Simulation summary

* the reaction MoCp(CO)* → Mo(Cp)* + CO* on Mo(321): RPBE//rev-vdW-DF2 (remark: this method puts whole depositions too far uphill) reaction energy for separately adsorbed reactants and products 0.91 eV
* a-Si3N4 slab terminated by NH2 (4.3 nm⁻²) and NH (4.3 nm⁻²), reaction N-H* + HfCp2Cl2 → N-Hf(C5H5)2Cl* + HCl (HfCp2Cl2 = dichlorobis(cyclopentadienyl)hafnium) at a full inhibitor layer of acetylacetone (enol) (bound by Hacac + NH2* → C5H7O2* + NH3; 3.4 per nm²), surface cell area 1.16 nm²: HSE06-D3(BJ)//r2SCAN+rVV10 (remark: not checked against measurements; from a constrained structure, not a true saddle; its edge-sharing tetrahedra may be unusually reactive; one patch of a glass that a learned potential made; the slab has a lower form) ΔE‡ relative to the separated reactants 8.34 eV, energy barrier with respect to the adsorbed state 9.15 eV, TS energy on the inhibited surface relative to that on the uninhibited surface, each at its best site 8.54 eV
* underdense amorphous InGaZnO4 of density 5.24 g/cm³, In atom (with a share of the trapped electrons; neighbours O at 2.10, 2.19, 2.34 and 2.63 Å; nearest metal Zn at 2.86 Å; 2.0 Å from the defect) at an O vacancy holding one H (charge -1; as H on metal; the missing O was bonded to 1 In, 2 Ga and 1 Zn; nearest metals Zn at 1.6 Å, In at 2.0 Å, Ga at 2.3 Å, In at 3.2 Å and Ga at 3.4 Å): DFT (r2SCAN) (remark: not checked against measurements; a learned potential made the glass; it may ionize in a larger cell; metals trap two of the electrons, and in HSE06 such forms are almost never as stable as charge +1; without the cell's charged background, about 0.2 eV higher per unit of positive charge; with the core hole its sign may differ) initial-state ΔBE(In 1s) vs. the In mean in the defect-free film -0.25 eV, initial-state In 1s core-level binding energy shift relative to the same atom in the defect-free structure -0.22 eV
* thermal ALD of CoSi on Co/Si-terminated CoSi(100) from Co(acac)3, then SiH4, then H2, doses: 10 Pa for 2 s then 100 Pa for 10 s then 100 Pa for 10 s, with 5 s purges, acac: acetylacetonate: a mean-field microkinetic model on r2SCAN+rVV10//rev-vdW-DF2 (worse than guessing on published processes) (remark: this model missed its lab check; the model has no sink for the precursor's carbon, so any that stays limits growth; the slab's lower magnetic state isn't used; self-limited growth, off the film's composition) net growth per cycle (GPC) of Co at 400 °C 0.71 atoms/nm², net growth per cycle (GPC) of Si at 400 °C 1.4 atoms/nm²
* gaseous Ir(MeCp)(C2H4)2, name: bis(ethylene)(methylcyclopentadienyl)iridium: ωB97X-D3(BJ) E_ZPE 6.089 eV
* bare (110)-oriented tungsten surface, surface W atom (bonded to 10 W, and to S of the adsorbate; level with the adsorbate-free surface's top heavy atom; one of 3 alike) beside reacted H2S (split into S (on W) and 2 × H (on W)), at a coverage of 0.88/nm²: r2SCAN on r2SCAN+rVV10 geometries (remark: other products may be lower) ground-state QTAIM charge of W 0.18 e, q_Bader(W) with the core hole (hole charge included) -0.40 e, max–min spread in initial-state W 4f7/2 chemical shifts among like atoms 0.09 eV
* the gas-phase dissociative electron attachment e⁻ + CrO2HEt → CrO2H⁻ + C2H5: CCSD(T)//ωB97X-D3(BJ) (remark: not checked against measurements; some of this molecule's thresholds have a large triples correction) 0 K thermochemical limit for the reaction -0.14 eV
* α-Al2O3(0001) (hydroxylated, bridging OH: 15.3 nm⁻²), band of the bend of OH bonded to two Al (the 2nd highest in wavenumber of 3 such; 2 modes per cell) at the reacting site before the step O-H* + MoCl5 → O-MoCl4* + HCl, 1.4 nm² surface cell: r2SCAN+rVV10 (remark: such values missed their lab check in r2SCAN+rVV10; less sure, as it couples to atoms that were held) lowest harmonic frequency in the band 802 cm-1, maximum harmonic wavenumber among the band's modes 814 cm-1
* loss of one Br atom from adsorbed Al(CH3)Br to the surface, forming Al(CH3)* and Br*, on Al-terminated Al3Ti(110): harmonic transition-state theory on RPBE//rev-vdW-DF2 log10(kf/s⁻¹) at 200 °C 11.1, log10(kf/s⁻¹) at 300 °C 11.3, log10(kf/s⁻¹) at 400 °C 11.5, lg(k_rev/s⁻¹) at 300 °C, site-normalised, unit coverages 11.8
* initially bare InP(110), after adsorbing 8.2 Cl per nm², 1.47 nm² cell: r2SCAN+rVV10 (remark: a rebuilt layer, which a real surface needn't reach) mean net atomic charge (Bader) of added Cl with 1 In neighbours -0.58 e, average Cl-In distance for added Cl with 1 bonded In neighbors 2.364 Å
* cyclo[CCH2CH2CHCCHCH2CH]* + O* → cyclo[CCCH2CH2CCHCH2CH]* + OH* on Ir(111): harmonic transition-state theory on RPBE//rev-vdW-DF2 log10 of the forward rate constant in s⁻¹ at 200 °C, per site at unit coverages -0.1, log10 of the forward rate constant in s⁻¹ at 300 °C, per site at unit coverages 2.3, log10 of the forward rate constant in s⁻¹ at 400 °C, per site at unit coverages 3.9, lg(k_rev/s⁻¹) at 300 °C, site-normalised, unit coverages 1.4
* gas-phase dissociative ionization e⁻ + GaH2(OSiMe3) → GaH2⁺ + OSiMe3 + 2 e⁻: r2SCAN-D4//ωB97X-D3(BJ) (remark: not checked against measurements) 0 K thermochemical limit for the reaction 11.71 eV
* interstitial O in amorphous In-Ga-Zn oxide (In:Ga:Zn = 10:1:1), at a site where it rests at charge 0 as a peroxide ion, with O bonded to In at 2.24 Å, Ga at 2.26 Å, In at 2.27 Å, and O bonded to In at 2.14 Å, In at 2.29 Å: HSE06 (relaxed in HSE06) (remark: a learned potential made the glass; not checked against measurements, and a related check on crystals missed; one site in one model) (0/−) charge transition level below the CBM 0.19 eV, (−/2−) charge transition level below the CBM 0.83 eV, (0/2−) charge transition level above the VBM 1.59 eV, (0/−) charge transition level above the VBM 1.91 eV, (−/2−) charge transition level above the VBM 1.27 eV
* ZrSi in Cmcm, Si on Zr's site paired with one Zr vacancy: DFT (r2SCAN) (remark: this method missed its lab check on diffusion in compounds; a lower path may exist) migration barrier along c 2.75 eV, activation enthalpy for diffusion parallel to c, ΔHf + ΔHm, at stoichiometry and 300 °C 8.07 eV, Em (∥ c) from the lowest metastable minimum on the path 2.66 eV
* interstitial B at the metastable form of the coincidence interface of IrAl(110) with O-terminated α-quartz SiO2(0001), most stable site, solute coverage 1 atom per 1.27 nm², 10:6 coincidence cell, 0° rotation, SiO2 strained 1.4% and -0.6%: DFT (r2SCAN) (remark: an idealized interface, with no sites tried inside the SiO2; the partner has distorted; the clean interface may be only metastable; the host has moments that may be an artifact) nearest O neighbour distance from the B solute 1.43 Å, nearest Ir neighbour distance from the B solute 1.97 Å, net atomic charge of the B solute (Bader) 0.81 e, Voronoi polyhedral volume of the B solute atom 10.8 Å³
* rutile SnO2, nearest-neighbor F_O–In_Sn pair, charge 0, atom: In with 5 O at 2.09 to 2.14 Å and 1 F at 2.29 Å, part of the defect: r2SCAN ΔSCF (remark: such values missed their lab check, which had only other elements) In 3d core-level binding energy shift relative to substitutional In on the Sn site in charge state -1 0.76 eV, initial-state In 3d binding-energy shift with respect to the In_Sn defect with charge -1 0.74 eV, final-state relaxation contribution to the In 3d BE shift (reference: In on the Sn sublattice at charge -1) 0.02 eV
* an adlayer of atomic Cl on Si-terminated HfSi(210) (axes b < c < a), 1.07 nm² cell: rev-vdW-DF2 (remark: not checked against measurements; at best metastable in rev-vdW-DF2) mean energy of formation per adsorbate from Cl2(g) at 11.2 per nm² -1.82 eV, mean energy of formation per adsorbate from Cl2(g) at 12.2 per nm² -1.69 eV
* cubic Si in Fd-3m, cubic, [11-2] shear on (111) at fixed hydrostatic p = 8 GPa, other σij relaxed, σ and ε taken with respect to the unsheared state at p: RPBE (remark: not checked against measurements) ideal shear strength τ_max (first peak of true stress vs. strain) 6.40 GPa, critical engineering shear strain at the stress peak 24.5 %
* crystalline InGaZnO4 (R3m) at a substitutional Sn doping level of 1.4×10²¹/cm³ (In-site fraction 11.1%), non-SOC calculation, crystal with distinct Ga and Zn layers, ordered array of charge-neutral dopants, undoped lattice constants from r2SCAN: HSE06 on r2SCAN geometries (remark: this method missed its lab check) calculated carrier-induced bandgap shift at matched electron density (undoped host, uniform neutralising background) -0.130 eV, increase in the optical gap ΔEg,opt (undoped host, equal electron density in jellium) 1.257 eV, electron optical mass in the jellium-doped pure host at equal carrier density 0.443 m₀, unscreened plasma energy ħω_p of the undoped host at the same electron density in jellium 2.06 eV
* MgO in Fm-3m, vacancy of Mg, charge 0, spin 1, about D4h symmetry, nucleus: O with 5 Mg at 2.01 to 2.06 Å, 3.05 Å from the atom with the most spin, mean of 4 alike: PBEsol on HSE06 geometries (remark: HSE06, which gave the structure, may spread the hole too far) isotropic hyperfine interaction with the oxygen-17 nucleus -1.83 MHz, oxygen-17 anisotropic hyperfine constant b, defined by A∥ = a + 2b 3.69 MHz, integrated spin magnetization in the atom's Voronoi volume 0.096 electrons
* RhSi in Pnma, (102) surface, outer planes as cut: Rh/Si/RhSi/Si at depths of 0.0/0.1/0.5/0.8 Å, axes: 5.6 × 3.1 × 6.4 Å: rev-vdW-DF2 (remark: not checked against measurements) WF 5.04 eV
* Ti/C co-substituted wurtzite Al0.75Sc0.25N (8.33% of cation sites Ti, 8.33% of anion sites C), zero pressure, one Al32Sc12Ti4C4N44 SQS, single-domain state: DFT (r2SCAN) (remark: the same calculation in r2SCAN+rVV10 missed its lab check) piezo coefficient d33 19.2 pm/V, piezo coefficient d31 -6.8 pm/V, piezo coefficient d15 -1.8 pm/V, substrate-clamped piezoelectric response d33,f along c 11.32 pm/V
* gas-phase fragmentation of the AsO2(OH)⁻ anion to AsO2⁻ and neutral OH: ωB97M-V//ωB97X-D3(BJ) (remark: not checked against measurements) ΔE of dissociation at 0 K 2.00 eV
* tetragonal BaTiO3(001) film (space group P4mm) between two short-circuited SrO-terminated SrRuO3(001) electrodes, 17 cation planes thick, ending in TiO2, cubic perovskite SrRuO3 strained to fit the film, abrupt single-domain model, with Hf in place of all the outermost cations at its top interface, at the top electrode: spin-polarized r2SCAN+rVV10 on geometries relaxed without spin (remark: the same calculation in r2SCAN+rVV10 missed its lab check; includes any change in the interface's bonding) change in electron barrier height on polarisation reversal (pointing away from the electrode minus towards it) 0.62 eV